At the DFT-r2SCAN level, Al₂AsSb (Cm, #8) (remark: doubtful: it includes the strain energy of another functional's geometry) shows a relative energy vs. the Cm ordering with 61% heteroatomic pairs of 14.27 meV/atom.
According to PET-MAD-S 1.6+D3(BJ) (machine-learned potential), InGaAs2 (Cm) has a relative energy vs. the Cm ordering with 61% heteroatomic pairs of 13.57 meV/atom.
According to DFT-PBEsol, ZnCdO₂ (R3m, #160) has a relative energy vs. the Cm ordering with 61% heteroatomic pairs of 28.20 meV/atom.